Computed values

Within PBEsol, Au4CuIn (P3m1) is found to have a resistivity times mean free path, ρλ (along c) of 12.70 10⁻¹⁶ Ω m². CaLaNi2As2 (P-3m1) was studied in r2SCAN, where its resistivity times mean free path, ρλ (along c) equals 1083 10⁻¹⁶ Ω m². Ca2Pd (I4/mcm) was studied in r2SCAN, where its resistivity times mean free path, ρλ (along c) equals 16.24 10⁻¹⁶ Ω m². Sc4Zr (I4/m) was studied in r2SCAN, where its resistivity times mean free path, ρλ (along c) equals 17.04 10⁻¹⁶ Ω m². Within PBEsol, AlHfPd2Sr (I-4m2) is found to have a resistivity times mean free path, ρλ (along c) of 16.78 10⁻¹⁶ Ω m². B4VZr (P6/mmm) (superlattice period 1 + 1) was studied in r2SCAN, where its resistivity times mean free path, ρλ (along c) equals 11.62 10⁻¹⁶ Ω m². Within PBEsol, AuMoNb2 (P4/mmm) (remark: doubtful) is found to have a resistivity times mean free path, ρλ (along c) of 7.853 10⁻¹⁶ Ω m². ordered AgSi0.5Sn0.5 (P4/mmm) (in the unit cell of Ag2GaSn) was studied in r2SCAN, where its resistivity times mean free path, ρλ (along c) equals 11.40 10⁻¹⁶ Ω m². Au4PdY (R3m) was studied in r2SCAN, where its resistivity times mean free path, ρλ (along c) equals 19.94 10⁻¹⁶ Ω m². Within r2SCAN, S2Sc3 (R-3m) is found to have a resistivity times mean free path, ρλ (along c) of 20.51 10⁻¹⁶ Ω m². SrPt3P (I4mm) (on the lattice of CaPt3P) was studied in PBEsol, where its resistivity times mean free path, ρλ (along c) equals 7.984 10⁻¹⁶ Ω m². Within r2SCAN, CCoCuLa2 (P4/mmm) is found to have a resistivity times mean free path, ρλ (along c) of 12.88 10⁻¹⁶ Ω m². Within PBEsol, AsCuPd (P4/nmm) is found to have a resistivity times mean free path, ρλ (along c) of 10.82 10⁻¹⁶ Ω m². BaNi3Cu2 (P6/mmm) was studied in r2SCAN (remark: doubtful: two programs disagree under PBEsol), where its resistivity times mean free path, ρλ (along c) equals 22.45 10⁻¹⁶ Ω m². Al3Si2 (R-3m) was studied in PBEsol, where its resistivity times mean free path, ρλ (along c) equals 5.179 10⁻¹⁶ Ω m². Within r2SCAN, LaS2Sc (R3m) is found to have a resistivity times mean free path, ρλ (along c) of 56.88 10⁻¹⁶ Ω m². Mo5Ru (P4/mmm) (in the unit cell of Ta5Ru) was studied in r2SCAN, where its resistivity times mean free path, ρλ (along c) equals 12.43 10⁻¹⁶ Ω m². Within PBEsol, Ba2CaCuSr (P4/mmm) (in the unit cell of Ba2SrCaAg) is found to have a resistivity times mean free path, ρλ (along c) of 35.78 10⁻¹⁶ Ω m². Within PBEsol, Al2B2La (P-3m1) (in the unit cell of LaAl2C2) is found to have a resistivity times mean free path, ρλ (along c) of 13.63 10⁻¹⁶ Ω m². Within r2SCAN, PtRu5 (P-6m2) is found to have a resistivity times mean free path, ρλ (along c) of 8.088 10⁻¹⁶ Ω m². Within r2SCAN, Ru2Ta (P-6m2) is found to have a resistivity times mean free path, ρλ (along c) of 19.39 10⁻¹⁶ Ω m². Al3BaZn (I-4m2) was studied in r2SCAN, where its resistivity times mean free path, ρλ (along c) equals 21.25 10⁻¹⁶ Ω m². Within r2SCAN, AsCa2PSn2 (P4mm) is found to have a resistivity times mean free path, ρλ (along c) of 85.18 10⁻¹⁶ Ω m². LaScSe2 (R3m) was studied in PBEsol, where its resistivity times mean free path, ρλ (along c) equals 40.91 10⁻¹⁶ Ω m², its Poisson's ratio (Hill average) equals 0.268, its longitudinal speed of sound in a polycrystal equals 4.781 km/s, its transverse speed of sound in a polycrystal equals 2.690 km/s and its elastic Debye temperature equals 311.5 K. Al4Mo (R-3m) was studied in PBEsol, where its resistivity times mean free path, ρλ (along c) equals 14.69 10⁻¹⁶ Ω m². GaMg2PtSr (I4mm) was studied in r2SCAN, where its resistivity times mean free path, ρλ (along c) equals 12.23 10⁻¹⁶ Ω m². CuGa2InLa (I-4m2) was studied in r2SCAN, where its resistivity times mean free path, ρλ (along c) equals 21.14 10⁻¹⁶ Ω m². Within r2SCAN, LaMgPd2Si (I-4m2) (in the unit cell of MgLaPd2Ga) is found to have a resistivity times mean free path, ρλ (along c) of 22.27 10⁻¹⁶ Ω m². Within PBEsol, CuPt3Y2 (R-3m) (in the unit cell of Y2Ru3Cu) is found to have a resistivity times mean free path, ρλ (along c) of 10.07 10⁻¹⁶ Ω m². CoNb2 (I4/mcm) was studied in r2SCAN, where its resistivity times mean free path, ρλ (along c) equals 11.63 10⁻¹⁶ Ω m². Within r2SCAN, Al3GeSr2 (P-6m2) is found to have a resistivity times mean free path, ρλ (along c) of 83.83 10⁻¹⁶ Ω m². Within PBEsol, AgAuHf (I4mm) is found to have a resistivity times mean free path, ρλ (along c) of 43.56 10⁻¹⁶ Ω m².